Calculated properties

reaction 2 Al(CH3)3(g) + 1/2 [NiCl2]2(g) → Ni(s) + 2 Al(CH3)2Cl(g) + 2 CH3(g) / RPBE//rev-vdW-DF2 (remark: this method missed its lab check, putting depositions too far uphill) / electronic reaction energy 0.41 eV / reaction free energy with each gas at 1 bar (200 °C) -0.62 eV / reaction free energy with each gas at 1 bar (300 °C) -0.80 eV / reaction free energy with each gas at 1 bar (400 °C) -0.98 eV